## RbTlSe (space group F4̄3m, cubic)
rSCAN results
directionally averaged hole effective mass (harmonic mean): 1.027 m₀